First-principles data

Pt3Cu2Al10 in I4/mmm, Zn replacing Cu, 1-in-4 replacement | HISS | DOS near E_F (about ±0.4 eV) 0.300 states/eV per atom
NiAgCu2Al6(010) in Cm, 8.2 Å thick | optPBE-vdW | DOS near E_F (about ±0.2 eV) 0.281 states/eV per atom
Rb2K2CdP2 in R-3m, Sr replacing Rb, 1-in-8 replacement | hybrid DFT (HSE06) (remark: doubtful) | total spin magnetic moment of the cell 1 μ_B
W4B3, (010) film, about 8 Å thick, with Mo for the outermost W | DFT (PBEsol) | WF 4.53 eV